{"compound": "Y6Rh2Au", "space_group": "#71", "method": "r²SCAN", "spontaneous magnetization [T]": 0.020, "electron spin polarisation at ε_F [%]": -6}
{"compound": "LiMgPdSn-type MnFeCoSi", "method": "r²SCAN", "Re(ε) at 633 nm": 2.0, "Im(ε) at 633 nm": 24}
{"compound": "C20H10F2N2O2", "space_group": "P-1", "method": "r2SCAN+rVV10", "G [GPa]": 4.9, "elastic modulus (E) [GPa]": 13.1, "transverse contraction ratio": 0.35, "crystal density [g/cm^3]": 1.58, "bulk modulus −V(∂P/∂V) [GPa]": 12.5, "A^U": 5.6}
{"compound": "Cs2MoBrCl6", "space_group": "#2", "method": "r2SCAN+U+rVV10", "NN Mo–Cl separation [angstrom]": 2.36, "NN Br–Cl separation [angstrom]": 2.96, "NN Cs–Cl separation [angstrom]": 3.51}